Simulation summary

calcium magnesium oxide CaMgO₂ (space group Cmc2₁, no. 36)
functional: r²SCAN
enthalpy of formation: -3.01 eV atom⁻¹